According to r²SCAN, Cr at the (213̄1) TB in hcp Ru (1 solute atom per 0.93 nm²) (remark: not checked against measurements; the host has moments that may be an artifact) has a free surface segregation energy E_seg (bulk Ru substitutional reference, most stable site on either fracture surface, exothermic negative) of -0.75 eV.